Calculated properties

PBE gives a L12 PdNi3(111) slab (4.2 Å thick) a surface energy σ of 1.65 J/m^2.

AM05 predicts that a Bi substitutional on Ti in rock-salt TiC in Fm-3m (substituted fraction x = 1/16) has a DOS within ~0.4 eV of E_F of 0.225 states/eV per atom.

HSE06 gives the (110) surface of zinc-blende ScN in F-43m (8.6 Å film) an EA of 1.84 eV.

PBE gives the Ru-Fe-Ni compound RuFe2Ni in P4/mmm a DOS within ~0.2 eV of E_F of 1.669 states/eV per atom, a ⟨v_F⟩ of 1.863 10⁵ m/s, a spin polarization P close to the Fermi level of -24.56 %, a G_H of 44.57 GPa, a VRH-averaged elastic modulus E of 121.5 GPa and a second-order elastic constant C11 of 202.3 GPa.

HSE06@PBE predicts that GeSiO4 in P21/c has a calculated E_g^dir of 4.556 eV.

r²SCAN gives rutile VO2 a magnetic moment per atom of 0.33 Bohr magnetons per atom.

optB88-vdW predicts that Bi substituting for W in WMoS4 in P-6m2 (1 in 4) (remark: doubtful: it includes the strain energy of another functional's geometry) has a ΔE_sub of 6.10 eV.

BLYP gives the (110) facet of indium antimonide (InSb) (7.0 Å thick) (remark: doubtful: it includes the strain energy of another functional's geometry) a surface energy σ of 0.26 J/m^2.